| Formula | Space group | System | Method | Remark | Result |
|---|---|---|---|---|---|
| NbNi14Zn | P4/mmm | Ru substituting for Ni (site 4 of 5), 1 in 28 | r²SCAN | - | mean density of states in a window of roughly ±0.4 eV centred on E$_{F}$ 0.982 states/eV per atom; DOS spin polarization near E$_{F}$ -65.96 %; total magnetic moment per cell 15.42 μB; maximum atom-resolved spin moment 0.983 μB |
| MgLaScIn | F-43m | neutral Mg vacancy, 32-atom cell | r²SCAN | - | mean density of states in a window of roughly ±0.4 eV centred on E$_{F}$ 0.763 states/eV per atom |
| Ni$_{2}$PdSc$_{3}$ | P4/mmm, tetragonal | point defect Co$_\text{Ni}$, 1 in 8 | r2SCAN+rVV10 | - | mean density of states in a window of roughly ±0.4 eV centred on E$_{F}$ 0.640 states/eV per atom |
| SrBa$_{2}$Ge$_{6}$ | Immm, orthorhombic | point defect La$_\text{Sr}$, 1 in 4 | HSE | - | mean density of states in a window of roughly ±0.4 eV centred on E$_{F}$ 0.218 states/eV per atom |
| Ta$_{2}$LaBa$_{3}$O$_{9}$ | P$\bar{3}$m1, trigonal | point defect Ti$_\text{Ta}$, 1 in 6 | r2SCAN-L | - | mean density of states in a window of roughly ±0.4 eV centred on E$_{F}$ 0.221 states/eV per atom |
| ZnPt$_{6}$W | P4/mmm, tetragonal | point defect He$_\text{i}^{0}$, 32-atom cell | r2SCAN+SOC | - | mean density of states in a window of roughly ±0.4 eV centred on E$_{F}$ 0.509 states/eV per atom |
| PtNiCo$_{2}$W$_{2}$Ti$_{2}$ | Cmmm, orthorhombic | - | optPBE-vdW | - | mean density of states in a window of roughly ±0.4 eV centred on E$_{F}$ 1.006 states/eV per atom; mixing energy relative to TiWCoPt and TiWCoNi in the Pmmm structure -0.634 meV/atom |
| Nb$_{3}$Br$_{8}$ (triniobium octabromide) | - | point defect V$_\text{Nb}^{0}$ in a sheet, 33-atom cell | GGA-PBEsol | doubtful: the average over energy may be far from the value at the Fermi level itself, and can even change the other way | mean density of states in a window of roughly ±0.4 eV centred on E$_{F}$ 0.305 states/eV per atom |
| In$_{2}$PtY$_{6}$ | P$\bar{6}$2m, hexagonal | point defect O$_\text{i}^{0}$, 27-atom cell | vdW-DF2 | - | mean density of states in a window of roughly ±0.4 eV centred on E$_{F}$ 1.236 states/eV per atom |
| Pt$_{12}$Mg$_{3}$Ge | P4/mmm, tetragonal | point defect Mg$_\text{Pt}^{0}$ (site 3 of 5), 32-atom cell | HSE | - | mean density of states in a window of roughly ±0.4 eV centred on E$_{F}$ 0.506 states/eV per atom |
| Ga$_{3}$Ir$_{2}$Ti$_{3}$ | P$\bar{6}$2m, hexagonal | point defect Ti$_\text{Ga}^{0}$, 24-atom cell | TASK | - | mean density of states in a window of roughly ±0.4 eV centred on E$_{F}$ 0.534 states/eV per atom |
| AuCoSr$_{2}$N | P4/mmm, tetragonal | point defect Au$_\text{Sr}^{0}$, 30-atom cell | HSE | - | mean density of states in a window of roughly ±0.4 eV centred on E$_{F}$ 0.339 states/eV per atom |
| Ti$_{7}$WSi$_{5}$Ge$_{3}$ | Pm, monoclinic | point defect V$_\text{Ti}^{0}$ (site 6 of 7), 32-atom cell | r2SCAN-L | - | mean density of states in a window of roughly ±0.4 eV centred on E$_{F}$ 0.626 states/eV per atom |
| Ta3WO6 | R3 | Mo substituting for Ta (site 3 of 3), 1 in 12 | mBEEF | doubtful: the cells may differ in a second way, such as a distortion that only some of them made, so their differences needn't come from the stated change | mean density of states in a window of roughly ±0.4 eV centred on E$_{F}$ 0.327 states/eV per atom |
| In$_{4}$NAs$_{3}$ | Amm2, orthorhombic | point defect S$_\text{As}$ (site 1 of 2), 1 in 12 | r²SCAN | - | mean density of states in a window of roughly ±0.4 eV centred on E$_{F}$ 0.092 states/eV per atom |
| NbSe2 | P63/mmc | - | MS0 | doubtful: the cell's symmetry or starting geometry may have kept it from a lower structure | mean density of states in a window of roughly ±0.4 eV centred on E$_{F}$ 0.601 states/eV per atom |
| AlCuIrMg | F$\bar{4}$3m, cubic | point defect Ir$_\text{Cu}^{0}$, 32-atom cell | HSE | - | mean density of states in a window of roughly ±0.4 eV centred on E$_{F}$ 0.303 states/eV per atom |
| Ni$_{4}$CaO$_{8}$ | R$\bar{3}$m, rhombohedral | point defect Sb$_\text{Ni}$ (site 1 of 2), 25% Sb | optB88-vdW | - | mean density of states in a window of roughly ±0.4 eV centred on E$_{F}$ 0.200 states/eV per atom; DOS spin polarization near E$_{F}$ 42.81 %; total magnetic moment per cell 2.999 μB; maximum atom-resolved spin moment 0.705 μB |
| 1T-titanium(IV) selenide | P$\bar{3}$m1, trigonal | - | r2SCAN+D3(BJ) | doubtful: the average over energy may be far from the value at the Fermi level itself, and can even change the other way | mean density of states in a window of roughly ±0.4 eV centred on E$_{F}$ 0.283 states/eV per atom |
| In$_{5}$Rh$_{6}$La | Cmmm, orthorhombic | point defect V$_\text{In}^{0}$ (site 3 of 3), 36-atom cell | HSE | - | mean density of states in a window of roughly ±0.4 eV centred on E$_{F}$ 0.260 states/eV per atom |
| fcc nickel | - | point defect W$_\text{Ni}$, 6.25% W | GGA-PBEsol | - | mean density of states in a window of roughly ±0.4 eV centred on E$_{F}$ 1.540 states/eV per atom; DOS spin polarization near E$_{F}$ -32.42 %; maximum atom-resolved spin moment 0.416 μB |
| Ti5TaAl2C4 | P-3m1 | - | r²SCAN | - | mean density of states in a window of roughly ±0.4 eV centred on E$_{F}$ 0.329 states/eV per atom |
| Hf2Co12P7 | P-6 | - | GGA-PBEsol | - | mean density of states in a window of roughly ±0.4 eV centred on E$_{F}$ 0.745 states/eV per atom; DOS spin polarization near E$_{F}$ -14.79 %; maximum atom-resolved spin moment 0.625 μB |
| WSi4C5 | R3m | P substituting for Si (site 4 of 4), 1 in 16 | r2SCAN+SOC | doubtful: the cells may differ in a second way, such as a distortion that only some of them made, so their differences needn't come from the stated change | mean density of states in a window of roughly ±0.4 eV centred on E$_{F}$ 0.207 states/eV per atom |